Calculated properties

Cu2HgSiSSe3 in Cm by PET-MAD-S 1.6 (machine-learned potential) -> G_H 25.55 GPa, Young's modulus E in the Hill approximation 67.65 GPa, VRH Poisson's ratio 0.324, longitudinal sound velocity v_l (polycrystalline) 4.051 km s⁻¹, v_t (polycrystal) 2.067 km s⁻¹, θ_D from the mean sound velocity 247.3 K
Sc4AlC2Pb in P-6m2 by PET-OMAD-S (machine-learned potential) -> G_H 48.04 GPa, Young's modulus E in the Hill approximation 119.9 GPa, C11 162.6 GPa, C12 52.43 GPa, C13 34.50 GPa, C33 147.9 GPa